Simulation summary

With DFT-r2SCAN, we obtain for MgCdSe2 (space group P3m1) a calculated bandgap of 1.8 eV.

With DFT-PBEsol, we obtain for barium zirconium tin oxide (Ba₂ZrSnO₆) (space group #123) (at 8 GPa, started as Amm2) a density of 7.060 g/cm³, an avg. NN distance rNN of 2.206 angstrom and a minimum distance from Sn to any other atom of 2.029 angstrom.